DFT results

crystal  space group  case  theory  result
Fe2Ni  P-3m1  (0001)-plane biaxial strain: -2.4%  GGA-PBE  density of electronic states g(E) within roughly 0.2 eV on either side of the Fermi level 1.219 states/eV per atom; mean Fermi velocity ⟨v_F⟩ 2.716 10⁵ m/s; spin polarization near the Fermi level -59.35 %; maximum spin magnetic moment on a single atom 2.480 Bohr magnetons; average in-plane stress (tensile positive) -10.94 GPa
BaMoO2S  P4/mmm  -  MACE-MPA-0 (machine-learned potential)  mean atomic volume 18.0 Å3/atom
Pb2CrWTe6  -  two-dimensional structure  GGA-PBEsol  magnetic moment 0.24 μB per atom
ScBi3O6  R3  -  GGA-PBE  ΔH_f -1.74 eV atom⁻¹
fcc silver  -  -  WC  density of electronic states g(E) within roughly 0.2 eV on either side of the Fermi level 0.264 states/eV per atom; mean Fermi velocity ⟨v_F⟩ 14.17 10⁵ m/s
Y2AlVO7  Cm  -  SCAN  calculated band gap E_g 3.18 eV
K2GaBO4  F-43m  under 2.5 GPa  r²SCAN  wavenumber of the lowest-lying optical phonon at the Brillouin zone centre (negative if imaginary) -222.2 cm^-1
Ni2Si (dinickel silicide)  P-62m  -  GGA-PBEsol  density of electronic states g(E) within roughly 0.2 eV on either side of the Fermi level 0.397 states/eV per atom
GeBi2Se2Te2  I-4m2  -  AM05  ΔH_f -0.11 eV atom⁻¹
TiVO4  Cmmm  [001] axis strained uniaxially by +3%  GGA-PBE  calculated band gap E_g 0.00 eV
Ti3C2Si  P63/mmc  -  GGA-PBE  density of electronic states g(E) within roughly 0.4 eV on either side of the Fermi level 0.317 states/eV per atom
Rb2N2O3Se2S  Pm  -0.8% biaxial strain in the (001) plane  HSE06@PBE  calculated E_g^dir 2.106 eV